First-principles data

Si0.5Ge0.5(100)-(2×1):H (one H per dimer atom), etch step (*Ge)(*Si)(*SiH)GeH + HF(g) → (*Ge)(*Si)GeHF + *SiH2 (HF breaking the Ge-Si dimer bond), at the Ge that starts bonded to H at 1.54, Si at 2.40, Si at 2.46 and Ge at 2.44 Å, whose 2.46 Å bond breaks, 1.22 nm² cell
functional: rev-vdW-DF2//r2SCAN+rVV10
remark: r2SCAN+rVV10 missed its lab check on barriers; one random arrangement of the alloy
activation barrier relative to the adsorbed reactants: 1.41 eV
ETS (relative to separated reactants): 1.21 eV
Ea,rev: 1.64 eV
overall reaction barrier, taken as the greatest climb from any state to one after it: 1.41 eV

diamond(001)-2×1, otherwise covered with H, reaction F* + H* → HF(g) (recombinative desorption) at the two atoms of one dimer (C-F and C-H), 1.01 nm² cell
functional: RPBE//r2SCAN+rVV10
remark: r2SCAN+rVV10 missed its lab check on barriers
activation energy barrier (Ea): 3.03 eV
Ea,rev (from adsorbed products): 0.75 eV

α-cristobalite SiO2(101) slab with 4.9 single Si–OH groups per square nanometer of surface, reaction Sn-O-H* + LaCp3 → Sn-O-La(C5H5)2* + CpH (next cycle's ligand exchange; following O-H* + SnCl4 → O-SnCl3* + HCl and then O-SnCl3* + H2O → O-SnCl2(OH)* + HCl and then O-SnCl2(OH)* + H2O → O-SnCl(OH)2* + HCl and then O-SnCl(OH)2* + H2O → O-Sn(OH)3* + HCl; the grafted Sn is bonded to one O and one OH of the surface), 1.63 nm² cell
functional: rev-vdW-DF2//r2SCAN+rVV10
remark: r2SCAN+rVV10 missed its lab check on barriers; the starting surface has a lower form
energy barrier relative to the adsorbed reactants: 0.70 eV
energy of the transition state with respect to the infinitely separated reactants: -0.70 eV
activation barrier for the reverse reaction, starting from the adsorbed products: 0.47 eV

InAs (001) (beta2(2x4) reconstruction, otherwise clean), reaction C2H5* + H* → C2H6(g) (recombinative desorption) at a threefold atom at the trench's edge and the dimer atom that it bears (In-C2H5 and As-H), 2.96 nm² cell
functional: rev-vdW-DF2//r2SCAN+rVV10
remark: r2SCAN+rVV10 missed its lab check on barriers; a higher saddle may lie on the way
activation energy barrier (Ea): 1.49 eV
Ea,rev (from adsorbed products): 2.18 eV

clean rutile TiO2(110) surface, etch step NF3(g) → 2 F (each on 1 Ti) + NF (on 1 O), with the surface's Ti-O parted (NF3 breaking its N-F bond), 1.15 nm² cell
functional: RPBE//r2SCAN+rVV10
remark: not checked against measurements; sensitive to the slab's thickness
activation barrier relative to the adsorbed state: 0.68 eV
ETS relative to the separated reactants: 0.94 eV
reverse reaction barrier: 4.05 eV
overall activation barrier (maximum energy increase from any state to a subsequent one): 0.94 eV

Ge(001)-(2×1), bare except at the reaction site, reaction GeCl3* → GeCl2* + Cl* (decomposition of an adsorbed fragment; the group's Cl moves to a surface Ge atom that is two bonds from its site, and its Ge atom bonds to a surface Ge atom that is bonded to its site) at neighbouring atoms of two dimers in one row (Ge-GeCl3 and Ge-Cl), 2.56 nm² cell
functional: RPBE//r2SCAN+rVV10
remark: r2SCAN+rVV10 missed its lab check on barriers; other bonds change too; the forward barrier counts from a state in which a bond has already changed; the surface rearranged as it relaxed
forward barrier from the beginning of the reaction path: 1.18 eV
Ea,rev: 0.30 eV

Si(100)-(2×1), with one H on each dimer atom, reaction Si-H* + Pt(acac)2 → Si-Pt(acac)* + Hacac (ligand exchange on a hydrogen-ended surface), 1.18 nm² cell
functional: RPBE//r2SCAN+rVV10
remark: not checked against measurements; a higher saddle may lie on the way; crowded by its periodic images
energy barrier relative to the adsorbed reactants: 1.29 eV
energy of the transition state with respect to the infinitely separated reactants: 1.75 eV
Ea,rev from an intermediate: 1.37 eV
effective barrier with desorption included (largest climb from any state to a later one along the reaction path): 1.75 eV

ScF3(100), fivefold site, ligand transfer F* + TiCl4 → Cl* + TiFCl3, which hands Cl to a top Sc atom (originally bonded to 5 F; already with 2 Cl in place of as many F), 1.62 nm² cell
functional: rev-vdW-DF2//r2SCAN+rVV10
remark: r2SCAN+rVV10 missed its lab check on barriers; a higher saddle may lie on the way; a lower path may exist; other bonds change too; the saddle covers only part of the step
activation barrier relative to the adsorbed state: 0.34 eV
ETS relative to the separated reactants: -0.59 eV
reverse activation barrier relative to the adsorbed products: 0.01 eV
overall activation energy with desorption included, taken as the largest climb from any state to a later one: 0.72 eV

(001) SnF4, ligand transfer F* + BCl3 → Cl* + BFCl2, which hands Cl to a top Sn atom (originally bonded to 6 F; already with 2 Cl in place of as many F), 1.65 nm² cell
functional: HSE06-D3(BJ)//r2SCAN+rVV10
remark: r2SCAN+rVV10 missed its lab check on barriers
activation barrier relative to the adsorbed state: 0.72 eV
ETS relative to the separated reactants: 0.40 eV
reverse activation barrier relative to the adsorbed products: 0.02 eV

HfF4(100), ligand transfer F* + Ti(NMe2)4 → NMe2* + TiF(NMe2)3, which hands NMe2 to a top Hf atom (originally bonded to 6 F), 1.52 nm² cell
functional: r2SCAN+rVV10
remark: this method missed its lab check on barriers; a higher saddle may lie on the way; a lower path may exist
activation barrier relative to the adsorbed state: 0.21 eV
ETS relative to the separated reactants: -1.85 eV
reverse activation barrier relative to the adsorbed products: 0.17 eV

InN (000-1) surface, 2×2, In adatoms, otherwise adsorbate-free, reaction AlCl3(g) → AlCl2* + Cl* (dissociative adsorption; AlCl2 goes to the N rest atom and Cl to the In adatom) at an adatom and the nearest rest atom (bare In and bare N), 1.30 nm² cell
functional: r2SCAN+rVV10
remark: this method missed its lab check on barriers; the saddle may be that of another motion
activation barrier relative to the adsorbed state: 0.74 eV
TS energy vs. separated reactants: -3.68 eV
Ea,rev: 0.73 eV

fluorinated monoclinic ZrO2(-111), with 18.0 F per nm², etch step HCl(g) → Cl (on 1 Zr) + H (on 1 O), with the surface's Zr-F, Zr-F and Zr-F formed, and F-Zr, Zr-F and Zr-F parted (HCl splitting its H-Cl bond, starting over Zr and O), 1.33 nm² cell
functional: RPBE//r2SCAN+rVV10
remark: not checked against measurements; a higher saddle may lie on the way; the saddle covers only a later part of the step; the surface is metastable, as it has a lower form
activation barrier relative to the adsorbed reactants: 1.39 eV
ETS (relative to separated reactants): 1.68 eV
overall reaction barrier, taken as the greatest climb from any state to one after it: 1.72 eV

(0001) surface of GaN, hydrogen-terminated away from the reaction site, reaction NH3(g) + C2H5* → NH2* + C2H6(g) (exchange with a surface group; the molecule's H atom bonds to the surface group's C atom, and the rest of the molecule stays on the surface) at a surface Ga atom, H on three top atoms in four, a neighbouring Ga bears H, 1.05 nm² cell
functional: HSE06-D3(BJ)//r2SCAN+rVV10
remark: not checked against measurements; the barrier may be largely the molecule's release from another site
activation barrier relative to the adsorbed state: 1.62 eV
TS energy vs. separated reactants: -0.32 eV
Ea,rev (from adsorbed products): 0.35 eV

chlorinated α-Al2O3(0001), with 5.1 terminal Cl and 5.1 bridging OH per nm², reaction O-H* + BCl3 → O-BCl2* + HCl (first ligand exchange), 1.37 nm² cell
functional: HSE06-D3(BJ)//r2SCAN+rVV10
remark: r2SCAN+rVV10 missed its lab check on barriers
energy barrier relative to the adsorbed reactants: 1.83 eV
energy of the transition state with respect to the infinitely separated reactants: 1.56 eV
effective barrier with desorption included (largest climb from any state to a later one along the reaction path): 1.83 eV

a-Ta2O5 surface with OH coverage of 4.7 nm⁻², etch step *Ta + *OH + HCl(g) + H2O(g) → *Ta-Cl + H2O(g) + H2O(g) (HCl turning OH into H2O, with H2O as the proton's relay), at a site with one Ta that starts bonded to O at 1.90, O at 1.90, O at 1.90, O at 2.04, O at 2.09 and O at 2.10 Å, 1.27 nm² cell
functional: RPBE//r2SCAN+rVV10
remark: not checked against measurements; a higher saddle may lie on the way; one patch of a glass that a learned potential made; the saddle covers only a later part of the step; the surface is metastable, as it has a lower form
activation barrier relative to the adsorbed reactants: 0.26 eV
ETS (relative to separated reactants): -0.14 eV

β-Si3N4(0001) with NH2 at 6.0 × 10¹⁴ cm⁻² and NH at 6.0 × 10¹⁴ cm⁻², reaction Al-N-H* + TaCl5 → Al-N-TaCl4* + HCl (next cycle's ligand exchange; following N-H* + AlMe3 → N-AlMe2* + CH4 and then N-AlMe2* + NH3 → N-AlMe(NH2)* + CH4 and then N-AlMe(NH2)* + NH3 → N-Al(NH2)2* + CH4; the grafted Al is bonded to one N and two NH2 of the surface), 1.50 nm² cell
functional: rev-vdW-DF2//r2SCAN+rVV10
remark: r2SCAN+rVV10 missed its lab check on barriers; a higher saddle may lie on the way; other bonds change too
energy barrier relative to the adsorbed reactants: 0.98 eV
effective barrier with desorption included (largest climb from any state to a later one along the reaction path): 1.23 eV

amorphous SiO2 network averaging 1/6 OH group per Si atom (model stoichiometry Si36O75H6), reaction Si-OH + CH3OH → Si-OCH3 + H2O of one molecule with one Si-OH bond, mean over 3 typical bonds
functional: r2SCAN on r2SCAN+rVV10 geometries
remark: barely checked against measurements; the glass is a bond-switching model; probably about 0.2 eV too low, to judge by coupled cluster on molecules; at some sites a higher saddle may lie on the way; at some sites it includes the molecule's move from another atom, where it may react more easily
barrier to reaction from the molecule's energetically most favourable state beside the bond: 1.50 eV

GaF3(01-12), fivefold site, ligand transfer F* + GeCl4 → Cl* + GeFCl3, which hands Cl to a top Ga atom (originally bonded to 5 F), 2.01 nm² cell
functional: rev-vdW-DF2//r2SCAN+rVV10
remark: r2SCAN+rVV10 missed its lab check on barriers
activation barrier relative to the adsorbed state: 0.28 eV
ETS relative to the separated reactants: -0.31 eV
reverse activation barrier relative to the adsorbed products: 0.17 eV

clean rutile SnO2(110) surface, ligand transfer O* + PF5 → O-PF4* + F*, which hands F to a top Sn atom (originally bonded to 5 O), 1.29 nm² cell
functional: rev-vdW-DF2//r2SCAN+rVV10
remark: not checked against measurements; sensitive to the slab's thickness; the saddle may be that of another motion
activation barrier relative to the adsorbed state: 0.03 eV
ETS relative to the separated reactants: -1.35 eV
reverse reaction barrier: 0.06 eV
overall activation barrier (maximum energy increase from any state to a subsequent one): 0.03 eV

Si4O5N2 (amorphous), reaction Si-N + HCl → Si-Cl + H-N of one molecule with one Si-N bond, at one 1.62 Å bond picked for a low transition state, with the attacked Si bonded to 4 N, and the leaving N to 2 Si at an angle of 142° to the bond
functional: rev-vdW-DF2 on r2SCAN+rVV10 geometries
remark: barely checked against measurements; a learned potential made the glass; probably about 0.2 eV too low, to judge by coupled cluster on molecules; next to no barrier is left with zero-point energy; the attacked bond doesn't fully break
barrier to reaction from the molecule's energetically most favourable state beside the bond: 0.07 eV

otherwise clean AlSb(110), reaction C2H5* + H* → C2H6(g) (recombinative desorption) at two top atoms that face each other across a trough (Al-C2H5 and Sb-H), 1.61 nm² cell
functional: ωB97M-V//r2SCAN+rVV10
remark: r2SCAN+rVV10 missed its lab check on barriers
activation energy barrier (Ea): 1.26 eV
Ea,rev (from adsorbed products): 2.07 eV

otherwise uncovered (110) surface of GaSb, reaction C2H5* → H* + C2H4(g) (β-hydride elimination; the group's β H atom goes to a surface Sb atom that is three or more bonds from its site) at two bonded surface atoms (Ga-C2H5 and bare Sb), 1.58 nm² cell
functional: r2SCAN+rVV10
remark: not checked against measurements
activation energy barrier (Ea): 1.82 eV
Ea,rev (from adsorbed products): 0.07 eV

5-fold site of α-AlF3(01-12), ligand transfer F* + HBr → Br* + HF, which hands Br to a top Al atom (originally bonded to 5 F), 1.92 nm² cell
functional: r2SCAN+rVV10
remark: this method missed its lab check on barriers; no saddle was found; the ligand ends on another atom
activation barrier relative to the adsorbed state: 1.40 eV

Ge(001)-(2×1), bare except at the reaction site, reaction SiH2* → SiH* + H* (decomposition of an adsorbed fragment; the group's H moves to a surface Ge atom that is bonded to its site) bridging neighbouring atoms of two dimers in one row (Ge and Sn), 2.56 nm² cell
functional: RPBE//r2SCAN+rVV10
remark: r2SCAN+rVV10 missed its lab check on barriers; the surface rearranged as it relaxed
activation barrier, largest rise from a minimum to a saddle: 0.87 eV

pristine (11-20) facet of AlN, reaction B(C2H5)3(g) → B(C2H5)2* + C2H5* (dissociative adsorption; B(C2H5)2 goes to the N atom and C2H5 to the Al atom) at two bonded surface atoms (bare Al and bare N), 1.07 nm² cell
functional: rev-vdW-DF2//r2SCAN+rVV10
remark: r2SCAN+rVV10 missed its lab check on barriers
energy barrier relative to the adsorbed reactants: 0.46 eV
energy of the transition state with respect to the infinitely separated reactants: -1.55 eV
Ea,rev: 0.37 eV

Y2Si2O7 (amorphous), reaction Si-O + NH3 → Si-NH2 + H-O of one molecule with one Si-O bond, at the bond with the lowest transition state found
functional: PBE0-D3(BJ) on r2SCAN+rVV10 geometries
remark: barely checked against measurements; a learned potential made the glass; probably about 0.2 eV too low, to judge by coupled cluster on molecules; the search is unsure in glasses with a metal; the attacked bond doesn't fully break; includes the molecule's move from another atom, where it may react more easily
barrier to reaction from the molecule's energetically most favourable state beside the bond: 1.15 eV

clean GaAs(111)B-2×2, reaction H2S(g) → SH* + H* (dissociative adsorption) at two atoms of one trimer (bare As and bare As), 1.66 nm² cell
functional: ωB97M-V//r2SCAN+rVV10
remark: r2SCAN+rVV10 missed its lab check on barriers
activation barrier relative to the adsorbed state: 2.10 eV
TS energy vs. separated reactants: 1.87 eV
effective energy barrier (largest climb from any state to any later state on the path): 2.10 eV

bare monoclinic HfO2(-111), reaction AlCl3 → AlCl2* + Cl* (dissociative adsorption), 1.31 nm² cell
functional: RPBE//r2SCAN+rVV10
remark: r2SCAN+rVV10 missed its lab check on barriers; a higher saddle may lie on the way; the saddle covers only a later part of the step
energy barrier relative to the adsorbed reactants: 0.68 eV
energy of the transition state with respect to the infinitely separated reactants: -1.36 eV